DFT results

Ag5HgCl12 (P-1) was studied in r2SCAN+rVV10, where its formation energy per atom equals -0.60 eV/atom.
CaCeCu2Si2 (P-3m1) was studied in r²SCAN, where its atomic volume equals 19.6 Å^3/atom.
Sr2Mg2Cu (C2/c) was studied in r²SCAN, where its Drude plasma frequency equals 3.31 eV, its rms electron group velocity at EF equals 4.32 ×10⁵ m/s, its product of resistivity and mean free path equals 20.7 ×10⁻¹⁶ Ω m², its minimum plasma energy ħω_p equals 2.72 eV, its ħω_p (max) equals 3.93 eV and its product of bulk resistivity and mean free path (ρ0λ) along the optimal axis equals 15.9 ×10⁻¹⁶ Ω m².
Sc₃Au₄Al₂ (C2/m) was studied in r²SCAN, where its color coordinate L* equals 77, its CIELAB a* equals 1, its b* equals 6 and its CIELAB chroma C* equals 6.
AgCu(BF₄)₂ (P-3m1) was studied in r²SCAN, where its band gap pressure coefficient equals 29.9 meV/GPa, its calculated ∂Eg/∂(ln V) equals -1.24 eV, its calculated volume deformation potential of the minimum direct band gap equals -1.26 eV and its K equals 41.4 GPa.
Within r²SCAN, TiRhPtZn (I-4m2) is found to have a mean Bader atomic volume of titanium of 9.0 Å³, a mean Bader atomic volume of rhodium of 17.1 Å³, a mean Bader atomic volume of platinum of 19.9 Å³ and a mean Bader atomic volume of zinc of 11.1 Å³.
TbPt₂Si (Pnma) was studied in r²SCAN, where its mean Bader atomic volume of terbium equals 15.3 Å³, its mean Bader atomic volume of platinum equals 21.5 Å³ and its mean Bader atomic volume of silicon equals 11.7 Å³.
MoCr₂B₄ (Immm) was studied in r²SCAN, where its mean Bader atomic volume of molybdenum equals 11.3 Å³, its mean Bader atomic volume of chromium equals 9.1 Å³ and its mean Bader atomic volume of boron equals 7.9 Å³.